Crystal, Space group, Case, Theory, Remark, Result
MgNiH3, "Pm-3m, #221", -, PBEsol, -, density of states within about 0.4 eV of the Fermi level 0.123 states/eV per atom
PtHg2GaPb2, "R-3m, #166", "point defect Al_Ga, 1 in 4", PBE, -, density of states within about 0.4 eV of the Fermi level 0.372 states/eV per atom
L12 NbZn3, Pm-3m, -, PBE, -, density of states within about 0.4 eV of the Fermi level 0.351 states/eV per atom
MnFeCoSi, "F-43m, #216", "point defect Co_Si^{0}, 32-atom cell", PBEsol, -, density of states within about 0.4 eV of the Fermi level 0.996 states/eV per atom; spin polarisation near the Fermi level 19.51 %; net spin moment of the cell 32.35 μB; largest spin moment on one atom 2.341 μB
Ge2SiC, "P-4m2, #115", "point defect P_Si, 1 in 8", r²SCAN, -, density of states within about 0.4 eV of the Fermi level 0.124 states/eV per atom
MoTaS2Se2, P3m1, -, PBE+D3(BJ), -, density of states within about 0.4 eV of the Fermi level 0.354 states/eV per atom
BaRu2P2, I4/mmm, -, r²SCAN, -, density of states within about 0.4 eV of the Fermi level 0.312 states/eV per atom
PtNiSi, "F-43m, #216", -, vdW-DF-C09, -, density of states within about 0.4 eV of the Fermi level 0.440 states/eV per atom
W3Mo2, "I4/mmm, #139", "point defect Mo_W^{0} (next to 8 W), 25-atom cell", PBEsol, doubtful, density of states within about 0.4 eV of the Fermi level 0.533 states/eV per atom
WMoGeSi3, "P4mm, #99", "point defect Pb_Mo, 1 in 4", PBE, -, density of states within about 0.4 eV of the Fermi level 0.326 states/eV per atom
LiMgPt4, P-6, "neutral Mg-on-Li antisite, 36-atom cell", PBE, -, density of states within about 0.4 eV of the Fermi level 0.510 states/eV per atom
Ta2NbWCo12, "I4/mmm, #139", -, PBE, -, density of states within about 0.4 eV of the Fermi level 0.938 states/eV per atom